With HSE06 hybrid DFT, we obtain for CaBi₂O₆ in P3̄1m ((101̄0) in-plane biaxial strain of +1%, no out-of-plane cell relaxation) a mean distance to the nearest neighbour of 2.140 Å, a shortest distance from Bi to its first shell of neighbours of 2.100 Å and a longest distance from Bi to its first shell of neighbours of 2.108 Å.
With DFT (PBEsol), we obtain for Fe₆PtPd in Fm3̄m (+1.5% strain along [001], no Poisson relaxation) a mean distance to the nearest neighbour of 2.595 Å, a shortest distance from Pd to its first shell of neighbours of 2.595 Å and a longest distance from Pd to its first shell of neighbours of 2.615 Å.
With r2SCAN meta-GGA, we obtain for YCuO₃ in R3̄c ((0001) in-plane biaxial strain of +1.6%, no out-of-plane cell relaxation) a mean distance to the nearest neighbour of 2.023 Å, a shortest distance from O to its first shell of neighbours of 1.963 Å and a longest distance from O to its first shell of neighbours of 1.963 Å.
Calculations on Sr4Al5Sn in Amm2 (on the lattice of Sr4Al5Ga) with r2SCAN meta-GGA yield a mean distance to the nearest neighbour of 2.925 Å and a mean distance from the Sn site to its 3 nearest neighbours of 2.656 Å.
With r2SCAN meta-GGA, we obtain for Ca4N2HCl in R-3m (on the lattice of Sr4N2HCl) a mean distance to the nearest neighbour of 2.676 Å and a mean distance from the Ca site to its first shell of neighbours of 2.688 Å.
Calculations on CaTa₇O₉ in P4/mmm (at the lattice parameters of BaTa₇O₉) with r2SCAN meta-GGA yield a mean distance to the nearest neighbour of 2.135 Å and a mean distance from the Ca site to its 12 nearest neighbours of 2.876 Å.
With DFT (PBEsol), we obtain for VMnCoPd in Pmmm (at the lattice parameters of VMnCoNi) (remark: doubtful) a mean distance to the nearest neighbour of 2.470 Å and a mean distance from the Pd site to its 12 nearest neighbours of 2.484 Å.
With HSE06+D3, we obtain for montroydite (HgO) in Pnma (-2.4% biaxial strain in the (010) plane, other dimensions held) a mean distance to the nearest neighbour of 2.030 Å, a shortest distance from Hg to its first shell of neighbours of 2.030 Å and a longest distance from Hg to its first shell of neighbours of 2.033 Å.
Calculations on hexagonal CdTe ((101̄0) in-plane biaxial strain of +1.6%, no out-of-plane cell relaxation) with r2SCAN meta-GGA yield a mean distance to the nearest neighbour of 2.864 Å, a shortest distance from Cd to its first shell of neighbours of 2.864 Å and a longest distance from Cd to its first shell of neighbours of 2.880 Å.
With r2SCAN meta-GGA, we obtain for Sc2Hf2CoIrCu2 in P-4m2 (+4.5% biaxial strain in the (100) plane, other dimensions held) a mean distance to the nearest neighbour of 2.797 Å, a shortest distance from Hf to its first shell of neighbours of 2.774 Å and a longest distance from Hf to its first shell of neighbours of 3.431 Å.
Calculations on NbW₃S₅Te₃ in P3m1 ((0001) in-plane biaxial strain of +3%, no out-of-plane cell relaxation) with r²SCAN+D3(BJ) yield a mean distance to the nearest neighbour of 2.529 Å, a shortest distance from W to its first shell of neighbours of 2.442 Å and a longest distance from W to its first shell of neighbours of 2.728 Å.
With HSE06+D3, we obtain for C₂H₈BrN in C2/m (at the lattice parameters of C₂H₈IN) a mean distance to the nearest neighbour of 1.176 Å and a mean distance from the Br site to its 2 nearest neighbours of 2.274 Å.
Calculations on LaPdSi₂ in Cmcm ((001) in-plane biaxial strain of +2.25%, no out-of-plane cell relaxation) with r2SCAN meta-GGA yield a mean distance to the nearest neighbour of 2.668 Å, a shortest distance from Si to its first shell of neighbours of 2.456 Å and a longest distance from Si to its first shell of neighbours of 2.521 Å.
Calculations on Co₄PdPt in Cm (at the lattice parameters of Co₄PdNi) with DFT (PBEsol) yield a mean distance to the nearest neighbour of 2.437 Å and a mean distance from the Pt site to its 12 nearest neighbours of 2.535 Å.
With HSE06 hybrid DFT, we obtain for Cd2HgZnTe4 in Cm (+1.5% shear strain between [001] and [010]) a mean distance to the nearest neighbour of 2.751 Å, a shortest distance from Hg to its first shell of neighbours of 2.822 Å and a longest distance from Hg to its first shell of neighbours of 2.835 Å.
With DFT (PBEsol), we obtain for La4ScSbSe2 in P2/m (on the lattice of La4BiSbSe2) a mean distance to the nearest neighbour of 3.065 Å and a mean distance from the Sc site to its 6 nearest neighbours of 3.278 Å.
With r2SCAN meta-GGA, we obtain for Y₂Pt₃Pd₃ in Pmmm ((001) in-plane biaxial strain of +3%, no out-of-plane cell relaxation) a mean distance to the nearest neighbour of 2.943 Å, a shortest distance from Pd to its first shell of neighbours of 2.941 Å and a longest distance from Pd to its first shell of neighbours of 2.970 Å.
With r2SCAN meta-GGA, we obtain for epsilon-Ag₃Sn in Pmmn (under +3% shear between [010] and [001]) a mean distance to the nearest neighbour of 2.927 Å, a shortest distance from Ag to its first shell of neighbours of 2.916 Å and a longest distance from Ag to its first shell of neighbours of 3.091 Å.
Calculations on a 2D form of SnInBiTe₄ with r2SCAN meta-GGA yield a mean distance to the nearest neighbour of 3.048 Å, a height between the outermost atoms of 10.92 Å, a lattice constant a of 4.383 Å and a mean distance from the Bi site to its 6 nearest neighbours of 3.167 Å.
Calculations on rhombohedral As₂Te₃ ((0001) in-plane biaxial strain of +2.25%, no out-of-plane cell relaxation) with HSE06+D3 yield a mean distance to the nearest neighbour of 2.862 Å, a shortest distance from Te to its first shell of neighbours of 2.830 Å and a longest distance from Te to its first shell of neighbours of 2.987 Å.
Calculations on Al₂GaP₂As in I4mm ((110) in-plane biaxial strain of +1.5%, no out-of-plane cell relaxation) with r2SCAN meta-GGA yield a mean distance to the nearest neighbour of 2.557 Å, a shortest distance from P to its first shell of neighbours of 2.535 Å and a longest distance from P to its first shell of neighbours of 2.610 Å.
With r2SCAN meta-GGA, we obtain for TaCr₂B₄ in Immm (at the lattice parameters of VCr₂B₄) a mean distance to the nearest neighbour of 1.926 Å and a mean distance from the Ta site to its 12 nearest neighbours of 2.314 Å.
Calculations on Ti₂Co₄NiIr in P4/mmm (at the lattice parameters of Ti₂Co₄IrPt) with r2SCAN meta-GGA (remark: doubtful) yield a mean distance to the nearest neighbour of 2.561 Å and a mean distance from the Ni site to its 12 nearest neighbours of 2.566 Å.
With r2SCAN meta-GGA, we obtain for ZrCu8 in I4/mmm (on the lattice of ZrPt8) a mean distance to the nearest neighbour of 2.707 Å and a mean distance from the Cu site to its 12 nearest neighbours of 2.807 Å.